crystal & symmetry & case & method & remark & result & measured \\
\hline
distrontium cuprate & Immm & point defect Be$_\text{Cu}$, site fraction 1/5 & r²SCAN & - & unit-cell parameter a 3.493 angstrom; b lattice parameter 4.006 angstrom; c lattice constant 12.42 angstrom; mean dopant–neighbour distance over the 4 closest atoms 1.887 angstrom; change in average atomic volume 0.062 % & - \\
Rh$_2$Si & Pnma & - & HSEsol & - & calculated energy gap 0.00 eV & - \\
ZrSn$_3$S$_7$Se & P1 & neutral point defect Va$_\text{S}$ (site 6 of 7), 24-atom cell, μ$_i$ = μ$_i$(pure element) & HSE06+D3(BJ) & doubtful: it includes the strain energy of another functional's geometry & formation energy 2.06 eV & - \\
beta-CsBiS$_2$ & - & neutral point defect Va$_\text{S}$ (6-fold site), 32-site supercell & MS0 & - & calculated max. energy gap near E$_F$ 1.114 eV; calculated energy separation between the highest filled and lowest empty states 1.114 eV & undoped CsBiS2 (β, CsSbS2 type, P21/c): band gap 1.43 eV \\
Y$_4$Co$_4$InGa & C2 & - & PBEsol & - & DOS near E$_F$ (about ±0.4 eV) 0.837 states/eV per atom; spin polarization around the Fermi energy -5.84 %; polycrystalline shear modulus in the Voigt-Reuss-Hill approximation 38.96 GPa; aggregate Young's modulus Y (VRH) 103.3 GPa; ω$_{max}$(Γ) of the simulation cell 252.9 cm-1; largest local magnetic moment (spin contribution) 0.331 μ_B & - \\
ScZr$_4$Ni$_5$Sn$_5$ & R3m & neutral point defect Va$_\text{Sn}$ (site 3 of 5), 45-site supercell & HSEsol & doubtful: the average over energy may be far from the value at the Fermi level itself, and can even change the other way & DOS near E$_F$ (about ±0.4 eV) 0.260 states/eV per atom & - \\
Y5Sn3 & I4/mcm & (101) surface, 8.1 Å film & r²SCAN & - & WF 3.35 eV & - \\
TaNbW2Se8 & P3m1 & In substituting for W (site 2 of 2), 1 in 8 & r2SCAN+rVV10 & - & ΔE$_{sub}$ 3.65 eV & - \\